Relaxed structures from a DFT study of these cases:
- a 2-atom Mg cluster on Pt(111)
- a single Mg adatom on Pt(111)
- a 3-atom Mg cluster on Pt(111)
- a 4-atom Mg cluster on Pt(111)
- a 5-atom Mg cluster on Pt(111)
- a 6-atom Mg cluster on Pt(111)

They can include metastable forms and reference structures, such as a clean host or a free molecule. Learned potentials proposed many of the starting structures, and made any amorphous part.

A slab (Mg5Pt64), relaxed in RPBE with the first 32 atoms held:
69
Lattice="11.2939 0 0 5.6469 9.7808 0 0 0 25.7336" pbc="T T F"
Pt 1.412 0.815 2.034
Pt 4.235 0.815 2.034
Pt 7.059 0.815 2.034
Pt 9.883 0.815 2.034
Pt 2.824 3.26 2.034
Pt 5.647 3.26 2.034
Pt 8.471 3.26 2.034
Pt 11.294 3.26 2.034
Pt 4.235 5.705 2.034
Pt 7.059 5.705 2.034
Pt 9.883 5.705 2.034
Pt 12.706 5.705 2.034
Pt 5.647 8.15 2.034
Pt 8.471 8.15 2.034
Pt 11.294 8.15 2.034
Pt 14.117 8.15 2.034
Pt 2.824 1.631 4.339
Pt 5.647 1.631 4.339
Pt 8.471 1.631 4.339
Pt 11.294 1.631 4.339
Pt 4.235 4.076 4.339
Pt 7.059 4.076 4.339
Pt 9.883 4.076 4.339
Pt 12.706 4.076 4.339
Pt 5.647 6.521 4.339
Pt 8.471 6.521 4.339
Pt 11.294 6.521 4.339
Pt 14.117 6.521 4.339
Pt 7.059 8.966 4.339
Pt 9.883 8.966 4.339
Pt 12.706 8.966 4.339
Pt 15.529 8.966 4.339
Pt 2.821 0.007 6.617
Pt 8.473 0.007 6.617
Pt 11.294 0.011 6.62
Pt 4.234 2.443 6.611
Pt 7.059 2.443 6.611
Pt 9.89 2.463 6.635
Pt 12.698 2.463 6.635
Pt 5.647 4.896 6.625
Pt 8.481 4.899 6.636
Pt 14.107 4.899 6.636
Pt 7.064 7.335 6.618
Pt 9.89 7.334 6.648
Pt 12.699 7.334 6.649
Pt 15.524 7.335 6.618
Pt 11.294 9.766 6.632
Pt 11.294 4.902 6.676
Pt 5.647 3.257 8.941
Pt 5.648 8.164 8.935
Pt 1.409 0.827 8.955
Pt 4.235 0.827 8.952
Pt 7.059 0.827 8.952
Pt 9.885 0.828 8.955
Pt 2.873 3.239 8.972
Pt 8.421 3.239 8.972
Pt 11.294 3.242 9.049
Pt 4.256 5.715 8.963
Pt 7.037 5.714 8.963
Pt 9.843 5.709 9.035
Pt 12.745 5.709 9.035
Pt 8.417 8.193 8.961
Pt 11.295 8.191 9.04
Pt 14.172 8.195 8.961
Mg 9.694 3.978 11.102
Mg 12.895 3.977 11.102
Mg 9.692 7.455 11.085
Mg 12.897 7.455 11.085
Mg 11.295 5.727 13.023

A slab (Mg5Pt64), relaxed in PBEsol with the first 32 atoms held:
69
Lattice="11.0829 0 0 5.5415 9.5981 0 0 0 25.2529" pbc="T T F"
Pt 1.386 0.799 1.996
Pt 4.156 0.799 1.996
Pt 6.927 0.799 1.996
Pt 9.698 0.799 1.996
Pt 2.771 3.199 1.996
Pt 5.542 3.199 1.996
Pt 8.312 3.199 1.996
Pt 11.083 3.199 1.996
Pt 4.156 5.599 1.996
Pt 6.927 5.599 1.996
Pt 9.698 5.599 1.996
Pt 12.469 5.599 1.996
Pt 5.542 7.998 1.996
Pt 8.312 7.998 1.996
Pt 11.083 7.998 1.996
Pt 13.853 7.998 1.996
Pt 2.771 1.6 4.258
Pt 5.542 1.6 4.258
Pt 8.312 1.6 4.258
Pt 11.083 1.6 4.258
Pt 4.156 4 4.258
Pt 6.927 4 4.258
Pt 9.698 4 4.258
Pt 12.469 4 4.258
Pt 5.542 6.399 4.258
Pt 8.312 6.399 4.258
Pt 11.083 6.399 4.258
Pt 13.853 6.399 4.258
Pt 6.927 8.799 4.258
Pt 9.698 8.799 4.258
Pt 12.469 8.799 4.258
Pt 15.239 8.799 4.258
Pt 2.769 0.009 6.495
Pt 8.314 0.009 6.495
Pt 11.083 0.009 6.501
Pt 4.159 2.396 6.488
Pt 6.924 2.397 6.487
Pt 9.704 2.414 6.509
Pt 12.462 2.414 6.509
Pt 5.542 4.802 6.505
Pt 8.32 4.808 6.513
Pt 11.083 4.808 6.548
Pt 13.846 4.808 6.513
Pt 4.155 7.197 6.494
Pt 6.928 7.197 6.495
Pt 9.702 7.196 6.521
Pt 12.464 7.196 6.521
Pt 11.083 9.585 6.51
Pt 1.382 0.813 8.785
Pt 4.157 0.808 8.783
Pt 6.926 0.808 8.783
Pt 9.702 0.813 8.785
Pt 2.82 3.181 8.78
Pt 5.541 3.197 8.773
Pt 8.263 3.181 8.78
Pt 4.173 5.608 8.795
Pt 6.91 5.607 8.795
Pt 5.542 8.01 8.767
Pt 8.26 8.036 8.773
Pt 13.907 8.037 8.772
Pt 11.083 3.19 8.859
Pt 9.668 5.602 8.863
Pt 12.498 5.602 8.863
Pt 11.084 8.03 8.851
Mg 9.492 3.859 10.894
Mg 12.672 3.857 10.894
Mg 9.493 7.352 10.879
Mg 12.674 7.352 10.879
Mg 11.084 5.614 12.73

A slab (Mg6Pt64), relaxed in r2SCAN+rVV10 with the first 32 atoms held:
70
Lattice="11.1036 0 0 5.5518 9.616 0 0 0 25.3" pbc="T T F"
Pt 1.388 0.801 2
Pt 4.164 0.801 2
Pt 6.94 0.801 2
Pt 9.716 0.801 2
Pt 2.776 3.205 2
Pt 5.552 3.205 2
Pt 8.328 3.205 2
Pt 11.104 3.205 2
Pt 4.164 5.609 2
Pt 6.94 5.609 2
Pt 9.716 5.609 2
Pt 12.492 5.609 2
Pt 5.552 8.013 2
Pt 8.328 8.013 2
Pt 11.104 8.013 2
Pt 13.879 8.013 2
Pt 2.776 1.603 4.266
Pt 5.552 1.603 4.266
Pt 8.328 1.603 4.266
Pt 11.104 1.603 4.266
Pt 4.164 4.007 4.266
Pt 6.94 4.007 4.266
Pt 9.716 4.007 4.266
Pt 12.492 4.007 4.266
Pt 5.552 6.411 4.266
Pt 8.328 6.411 4.266
Pt 11.104 6.411 4.266
Pt 13.879 6.411 4.266
Pt 6.94 8.815 4.266
Pt 9.716 8.815 4.266
Pt 12.492 8.815 4.266
Pt 15.267 8.815 4.266
Pt 2.772 0.002 6.493
Pt 5.557 0.002 6.537
Pt 8.332 0.009 6.511
Pt 11.099 0.001 6.512
Pt 4.162 2.406 6.525
Pt 6.935 2.404 6.529
Pt 12.487 2.42 6.53
Pt 2.79 4.813 6.533
Pt 8.333 4.807 6.54
Pt 11.104 4.797 6.548
Pt 4.169 7.204 6.537
Pt 6.95 7.202 6.522
Pt 9.722 7.208 6.531
Pt 12.48 7.208 6.511
Pt 9.72 2.403 6.555
Pt 5.552 4.807 6.553
Pt 1.391 0.806 8.798
Pt 4.109 0.783 8.829
Pt 2.755 3.204 8.831
Pt 8.284 3.216 8.837
Pt 12.532 5.635 8.823
Pt 5.619 8.034 8.816
Pt 13.814 8.033 8.791
Pt 8.34 8.059 8.834
Pt 9.723 0.718 8.867
Pt 6.973 0.786 8.867
Pt 5.526 3.159 8.878
Pt 11.108 3.174 8.929
Pt 4.147 5.606 8.927
Pt 6.937 5.615 8.883
Pt 9.716 5.617 8.88
Pt 11.094 8.02 8.855
Mg 5.507 1.418 10.848
Mg 15.229 7.506 10.804
Mg 9.531 2.267 10.851
Mg 5.594 4.69 10.919
Mg 11.249 4.915 10.869
Mg 8.32 6.527 10.88

A slab (Mg6Pt64), relaxed in r2SCAN+rVV10 with the first 32 atoms held:
70
Lattice="11.1036 0 0 5.5518 9.616 0 0 0 25.3" pbc="T T F"
Pt 1.388 0.801 2
Pt 4.164 0.801 2
Pt 6.94 0.801 2
Pt 9.716 0.801 2
Pt 2.776 3.205 2
Pt 5.552 3.205 2
Pt 8.328 3.205 2
Pt 11.104 3.205 2
Pt 4.164 5.609 2
Pt 6.94 5.609 2
Pt 9.716 5.609 2
Pt 12.492 5.609 2
Pt 5.552 8.013 2
Pt 8.328 8.013 2
Pt 11.104 8.013 2
Pt 13.879 8.013 2
Pt 2.776 1.603 4.266
Pt 5.552 1.603 4.266
Pt 8.328 1.603 4.266
Pt 11.104 1.603 4.266
Pt 4.164 4.007 4.266
Pt 6.94 4.007 4.266
Pt 9.716 4.007 4.266
Pt 12.492 4.007 4.266
Pt 5.552 6.411 4.266
Pt 8.328 6.411 4.266
Pt 11.104 6.411 4.266
Pt 13.879 6.411 4.266
Pt 6.94 8.815 4.266
Pt 9.716 8.815 4.266
Pt 12.492 8.815 4.266
Pt 15.267 8.815 4.266
Pt 4.162 2.412 6.51
Pt 6.949 2.403 6.508
Pt 9.714 2.413 6.508
Pt 12.489 2.406 6.531
Pt 2.785 4.81 6.53
Pt 5.562 4.819 6.548
Pt 11.096 4.806 6.508
Pt 4.166 7.211 6.549
Pt 6.936 7.199 6.548
Pt 9.722 7.206 6.508
Pt 12.507 7.211 6.532
Pt 5.555 9.608 6.529
Pt 8.32 9.615 6.51
Pt 11.107 9.614 6.51
Pt 13.889 9.604 6.532
Pt 8.312 4.818 6.561
Pt 1.403 0.813 8.84
Pt 4.168 0.799 8.795
Pt 6.939 0.783 8.81
Pt 9.725 0.848 8.823
Pt 5.558 3.14 8.8
Pt 8.323 3.149 8.841
Pt 2.774 3.186 8.839
Pt 11.099 3.208 8.823
Pt 9.762 5.642 8.84
Pt 12.456 5.578 8.823
Pt 8.387 8.041 8.799
Pt 11.12 8.023 8.81
Pt 4.135 5.596 8.86
Pt 5.548 8.046 8.86
Pt 13.865 8.022 8.927
Pt 6.93 5.616 8.98
Mg 5.289 4.496 10.917
Mg 8.544 4.685 10.854
Mg 13.698 6.266 10.923
Mg 7.078 7.601 10.916
Mg 15.297 9.044 10.924
Mg 4.932 6.769 12.827

A slab (Mg6Pt64), relaxed in RPBE with the first 32 atoms held:
70
Lattice="11.2939 0 0 5.6469 9.7808 0 0 0 25.7336" pbc="T T F"
Pt 1.412 0.815 2.034
Pt 4.235 0.815 2.034
Pt 7.059 0.815 2.034
Pt 9.883 0.815 2.034
Pt 2.824 3.26 2.034
Pt 5.647 3.26 2.034
Pt 8.471 3.26 2.034
Pt 11.294 3.26 2.034
Pt 4.235 5.705 2.034
Pt 7.059 5.705 2.034
Pt 9.883 5.705 2.034
Pt 12.706 5.705 2.034
Pt 5.647 8.15 2.034
Pt 8.471 8.15 2.034
Pt 11.294 8.15 2.034
Pt 14.117 8.15 2.034
Pt 2.824 1.631 4.339
Pt 5.647 1.631 4.339
Pt 8.471 1.631 4.339
Pt 11.294 1.631 4.339
Pt 4.235 4.076 4.339
Pt 7.059 4.076 4.339
Pt 9.883 4.076 4.339
Pt 12.706 4.076 4.339
Pt 5.647 6.521 4.339
Pt 8.471 6.521 4.339
Pt 11.294 6.521 4.339
Pt 14.117 6.521 4.339
Pt 7.059 8.966 4.339
Pt 9.883 8.966 4.339
Pt 12.706 8.966 4.339
Pt 15.529 8.966 4.339
Pt 2.824 0.002 6.611
Pt 5.655 0.002 6.648
Pt 8.479 0.006 6.623
Pt 11.29 0.004 6.622
Pt 4.232 2.444 6.633
Pt 7.054 2.442 6.634
Pt 12.701 2.457 6.636
Pt 2.832 4.895 6.642
Pt 5.642 4.892 6.65
Pt 8.479 4.889 6.642
Pt 4.24 7.33 6.646
Pt 7.071 7.332 6.628
Pt 9.889 7.337 6.636
Pt 12.698 7.331 6.626
Pt 9.886 2.443 6.663
Pt 11.297 4.88 6.654
Pt 1.431 0.822 8.948
Pt 9.9 0.734 9.022
Pt 4.197 0.798 8.994
Pt 7.103 0.799 9.015
Pt 5.623 3.226 9.004
Pt 2.809 3.259 8.976
Pt 8.427 3.278 8.983
Pt 7.058 5.72 9.002
Pt 9.892 5.722 9.007
Pt 12.754 5.734 8.988
Pt 5.73 8.182 8.962
Pt 8.499 8.2 9.002
Pt 11.296 8.162 8.998
Pt 14.061 8.173 8.95
Pt 11.309 3.227 9.069
Pt 4.22 5.702 9.067
Mg 5.649 1.522 11.034
Mg 9.695 2.329 11.038
Mg 15.52 7.599 10.987
Mg 5.715 4.779 11.099
Mg 11.402 4.992 11.055
Mg 8.456 6.573 11.061

A slab (Mg6Pt64), relaxed in PBEsol with the first 32 atoms held:
70
Lattice="11.0829 0 0 5.5415 9.5981 0 0 0 25.2529" pbc="T T F"
Pt 1.386 0.799 1.996
Pt 4.156 0.799 1.996
Pt 6.927 0.799 1.996
Pt 9.698 0.799 1.996
Pt 2.771 3.199 1.996
Pt 5.542 3.199 1.996
Pt 8.312 3.199 1.996
Pt 11.083 3.199 1.996
Pt 4.156 5.599 1.996
Pt 6.927 5.599 1.996
Pt 9.698 5.599 1.996
Pt 12.469 5.599 1.996
Pt 5.542 7.998 1.996
Pt 8.312 7.998 1.996
Pt 11.083 7.998 1.996
Pt 13.853 7.998 1.996
Pt 2.771 1.6 4.258
Pt 5.542 1.6 4.258
Pt 8.312 1.6 4.258
Pt 11.083 1.6 4.258
Pt 4.156 4 4.258
Pt 6.927 4 4.258
Pt 9.698 4 4.258
Pt 12.469 4 4.258
Pt 5.542 6.399 4.258
Pt 8.312 6.399 4.258
Pt 11.083 6.399 4.258
Pt 13.853 6.399 4.258
Pt 6.927 8.799 4.258
Pt 9.698 8.799 4.258
Pt 12.469 8.799 4.258
Pt 15.239 8.799 4.258
Pt 2.768 0.003 6.487
Pt 5.546 0.001 6.521
Pt 8.32 0.007 6.495
Pt 11.082 0.004 6.498
Pt 4.152 2.4 6.509
Pt 6.924 2.399 6.509
Pt 9.702 2.4 6.536
Pt 12.465 2.412 6.516
Pt 2.781 4.802 6.516
Pt 5.539 4.8 6.526
Pt 8.32 4.8 6.518
Pt 11.086 4.79 6.528
Pt 4.162 7.193 6.52
Pt 6.937 7.194 6.505
Pt 9.704 7.199 6.514
Pt 12.459 7.196 6.5
Pt 9.713 0.731 8.832
Pt 1.399 0.808 8.78
Pt 4.116 0.786 8.807
Pt 6.966 0.786 8.825
Pt 2.758 3.2 8.81
Pt 5.522 3.164 8.827
Pt 8.275 3.217 8.807
Pt 6.928 5.611 8.828
Pt 9.707 5.611 8.836
Pt 12.515 5.628 8.797
Pt 5.611 8.025 8.792
Pt 8.333 8.043 8.815
Pt 11.083 8.008 8.828
Pt 13.804 8.021 8.769
Pt 11.097 3.172 8.888
Pt 4.145 5.597 8.883
Mg 5.543 1.466 10.831
Mg 9.507 2.278 10.841
Mg 15.21 7.466 10.797
Mg 5.6 4.682 10.898
Mg 11.225 4.909 10.853
Mg 8.297 6.462 10.863

A slab (Mg6Pt64), relaxed in RPBE with the first 32 atoms held:
70
Lattice="11.2939 0 0 5.6469 9.7808 0 0 0 25.7336" pbc="T T F"
Pt 1.412 0.815 2.034
Pt 4.235 0.815 2.034
Pt 7.059 0.815 2.034
Pt 9.883 0.815 2.034
Pt 2.824 3.26 2.034
Pt 5.647 3.26 2.034
Pt 8.471 3.26 2.034
Pt 11.294 3.26 2.034
Pt 4.235 5.705 2.034
Pt 7.059 5.705 2.034
Pt 9.883 5.705 2.034
Pt 12.706 5.705 2.034
Pt 5.647 8.15 2.034
Pt 8.471 8.15 2.034
Pt 11.294 8.15 2.034
Pt 14.117 8.15 2.034
Pt 2.824 1.631 4.339
Pt 5.647 1.631 4.339
Pt 8.471 1.631 4.339
Pt 11.294 1.631 4.339
Pt 4.235 4.076 4.339
Pt 7.059 4.076 4.339
Pt 9.883 4.076 4.339
Pt 12.706 4.076 4.339
Pt 5.647 6.521 4.339
Pt 8.471 6.521 4.339
Pt 11.294 6.521 4.339
Pt 14.117 6.521 4.339
Pt 7.059 8.966 4.339
Pt 9.883 8.966 4.339
Pt 12.706 8.966 4.339
Pt 15.529 8.966 4.339
Pt 2.815 0 6.619
Pt 5.649 0 6.617
Pt 7.067 2.446 6.619
Pt 12.702 2.448 6.64
Pt 4.232 2.454 6.619
Pt 9.88 2.454 6.618
Pt 2.828 4.893 6.634
Pt 11.286 4.89 6.618
Pt 9.886 7.33 6.618
Pt 12.719 7.335 6.639
Pt 5.648 9.777 6.634
Pt 14.125 9.771 6.639
Pt 5.657 4.899 6.651
Pt 8.458 4.899 6.667
Pt 4.236 7.336 6.652
Pt 7.057 7.324 6.651
Pt 4.237 0.816 8.942
Pt 1.427 0.83 8.985
Pt 7.054 0.799 8.955
Pt 9.888 0.864 8.978
Pt 2.819 3.241 8.985
Pt 5.651 3.192 8.955
Pt 8.465 3.2 8.99
Pt 11.287 3.265 8.968
Pt 4.202 5.69 8.992
Pt 9.933 5.742 8.989
Pt 12.667 5.678 8.978
Pt 5.645 8.189 8.991
Pt 8.533 8.183 8.956
Pt 11.307 8.165 8.955
Pt 7.046 5.714 9.11
Pt 14.094 8.166 9.072
Mg 8.662 4.782 11.033
Mg 5.389 4.613 11.101
Mg 13.971 6.379 11.105
Mg 7.171 7.7 11.101
Mg 15.58 9.165 11.104
Mg 5.012 6.889 13.077

A slab (Mg6Pt64), relaxed in PBEsol with the first 32 atoms held:
70
Lattice="11.0829 0 0 5.5415 9.5981 0 0 0 25.2529" pbc="T T F"
Pt 1.386 0.799 1.996
Pt 4.156 0.799 1.996
Pt 6.927 0.799 1.996
Pt 9.698 0.799 1.996
Pt 2.771 3.199 1.996
Pt 5.542 3.199 1.996
Pt 8.312 3.199 1.996
Pt 11.083 3.199 1.996
Pt 4.156 5.599 1.996
Pt 6.927 5.599 1.996
Pt 9.698 5.599 1.996
Pt 12.469 5.599 1.996
Pt 5.542 7.998 1.996
Pt 8.312 7.998 1.996
Pt 11.083 7.998 1.996
Pt 13.853 7.998 1.996
Pt 2.771 1.6 4.258
Pt 5.542 1.6 4.258
Pt 8.312 1.6 4.258
Pt 11.083 1.6 4.258
Pt 4.156 4 4.258
Pt 6.927 4 4.258
Pt 9.698 4 4.258
Pt 12.469 4 4.258
Pt 5.542 6.399 4.258
Pt 8.312 6.399 4.258
Pt 11.083 6.399 4.258
Pt 13.853 6.399 4.258
Pt 6.927 8.799 4.258
Pt 9.698 8.799 4.258
Pt 12.469 8.799 4.258
Pt 15.239 8.799 4.258
Pt 2.764 0.003 6.498
Pt 5.543 0 6.498
Pt 4.151 2.405 6.497
Pt 6.934 2.397 6.494
Pt 9.699 2.409 6.493
Pt 12.467 2.401 6.52
Pt 2.777 4.799 6.512
Pt 5.55 4.806 6.526
Pt 8.299 4.808 6.538
Pt 11.076 4.795 6.493
Pt 4.156 7.199 6.526
Pt 6.925 7.189 6.526
Pt 9.704 7.195 6.493
Pt 12.479 7.198 6.512
Pt 5.546 9.594 6.512
Pt 13.86 9.59 6.513
Pt 1.4 0.81 8.818
Pt 4.159 0.799 8.774
Pt 6.925 0.784 8.786
Pt 9.706 0.845 8.788
Pt 5.547 3.138 8.771
Pt 8.306 3.146 8.804
Pt 2.77 3.183 8.817
Pt 11.079 3.203 8.799
Pt 4.13 5.59 8.822
Pt 9.742 5.632 8.804
Pt 12.434 5.571 8.788
Pt 5.538 8.027 8.822
Pt 8.37 8.026 8.771
Pt 11.097 8.01 8.786
Pt 6.919 5.605 8.927
Pt 13.838 8.009 8.877
Mg 8.525 4.678 10.834
Mg 5.282 4.497 10.898
Mg 13.674 6.261 10.9
Mg 7.06 7.579 10.898
Mg 15.268 9.025 10.9
Mg 4.919 6.76 12.809
